Computed values

Calculations on cubic Zr-Fe-Zn compound ZrFe₂Zn₂₀ in Fd3̄m with r2SCAN meta-GGA yield a bulk modulus of 115 GPa.
Calculations on La4AlInO in I4mm with HSE06 hybrid DFT yield a bulk modulus of 54 GPa.
Calculations on GaAlSSe2 in Cc with PET-OMAD-S (machine-learned potential) yield a bulk modulus of 30 GPa.
Calculations on tetragonal Hf-Ta-Ag compound HfTaAg in P4/nmm with PET-OMat-S (machine-learned potential) yield a bulk modulus of 130 GPa.
Calculations on rhombohedral Ga₇N₃SbAs₃ in R3 with PET-OMAD-S (machine-learned potential) yield a bulk modulus of 93 GPa.
Calculations on monoclinic AgHg₂GaSeS₃ in Cm with PET-OMat-S (machine-learned potential) yield a bulk modulus of 51 GPa.
With DFT (PBEsol), we obtain for orthorhombic CsRbLi₂Br₄ (cesium rubidium lithium bromide) in Imm2 a bulk modulus of 16 GPa.
Calculations on MoNi2 in I4/mmm with DFT (PBEsol) yield a bulk modulus of 247 GPa.
With PET-MAD-S 1.6 (machine-learned potential), we obtain for Ba3SrAu4Sn2 in C2 a bulk modulus of 44 GPa.
Calculations on Nb2Ir9Rh in P4/mmm with HSE06 hybrid DFT yield a bulk modulus of 357 GPa.
With PET-OMat-S (machine-learned potential), we obtain for TiNbWAl in P4mm a bulk modulus of 158 GPa.
Calculations on Ba3GeO in Pm-3m with AM05 yield a bulk modulus of 41 GPa.
Calculations on monoclinic Nb-Pt-Ag-Pd compound Nb₂Pt₂Ag₅Pd₃ in Cm with PET-MAD-S 1.6 (machine-learned potential) yield a bulk modulus of 134 GPa.
With HSE06 hybrid DFT, we obtain for triclinic MgGaAlSe₂TeS in P1 a bulk modulus of 49 GPa.
Calculations on monoclinic PdPtSe₄ (palladium platinum selenide) in P2₁/c with MACE-MPA-0 (machine-learned potential) yield a bulk modulus of 80 GPa.
Calculations on monoclinic TiMo₃W₂PtAl in Pm with DFT (PBEsol) yield a bulk modulus of 252 GPa.